clean NiSi(010) (Pnma setting, b the shortest axis), surface Ni atom (bonded to 4 Si, and to C of the adsorbate; 0.1 Å above the adsorbate-free surface's top heavy atom) beside intact adsorbed CpH, coverage 0.89 × 10¹⁴ cm⁻²
functional: r²SCAN ΔSCF on r²SCAN+rVV10 geometries
remark: its lab check passed, but had no case like this; the thin slab distorts; the surface is metastable, as it has a lower form; its calibration, in a metal, may not carry over
BE(Ni 2p3/2) relative to the Fermi edge with single-line experimental calibration: 852.92 eV